DFT results

compound & space group & system & functional & remark & defect formation enthalpy ΔHf [eV] \\
\hline
CsRbPdSe2 & Imm2 & neutral O interstitial, 35-atom cell, from the pure elements & mBEEF & doubtful: it includes the strain energy of another functional's geometry & -1.4 \\